DFT results

When the recoil ejection of OH from the surface of chlorinated α-Al2O3(0001), with 5.1 terminal Cl and 5.1 bridging OH per nm² (single trajectory, recoil energy 10.66 eV, whole OH group kicked along the outward surface normal, 3 O–Al bonds to the surface, group's O atom 2.63 Å below the topmost atom, 1.37 nm² cell, 0 K) is calculated with r²SCAN molecular dynamics, the OH displacement along the outward normal at t = 63.67 fs is 3.53 angstrom, the OH displacement along the outward normal at t = 78.91 fs is 4.03 angstrom and the OH displacement along the outward normal at t = 94.5 fs is 4.52 angstrom.